Simulation summary

r2SCAN+rVV10 gives polar o-ZrO2 with 6.25% of the cations replaced by Gd and 1.56% of the O sites left vacant as compensation ((111) film, equibiaxial strain 0%, one SQS realization, cell contents Zr30Gd2O63) a Bader charge of Gd (average) of 2.22 e, a Bader charge of Zr (average) of 2.69 e and a Bader charge of O (average) of -1.35 e.
r2SCAN+rVV10 predicts that polar o-Hf0.5Zr0.5O2 with 6.25% of the cations replaced by Gd and 1.56% of the O sites left vacant as compensation (coherent with the (001) plane of the polar phase at -1% biaxial strain, in its own most stable orientation, one SQS supercell (Hf15Zr15Gd2O63)) has a Bader charge of Gd (average) of 2.19 e, a Bader charge of Hf (average) of 2.73 e, a Bader charge of Zr (average) of 2.68 e and a Bader charge of O (average) of -1.36 e.
r2SCAN+rVV10 predicts that tetragonal P42/nmc HfO2 with Gd substituting 6.25% of the cation sites and charge-compensating vacancies on 1.56% of the O sites (coherent with the (001) plane of the polar phase at -1% biaxial strain, in its own most stable orientation, one SQS supercell (Hf30Gd2O63)) (remark: the tetragonal cell is distorted, and is tetragonal only on average; the atoms moved further after the cell was relaxed, which leaves some stress) has a Bader charge of Gd (average) of 2.22 e, a Bader charge of Hf (average) of 2.73 e and a Bader charge of O (average) of -1.37 e.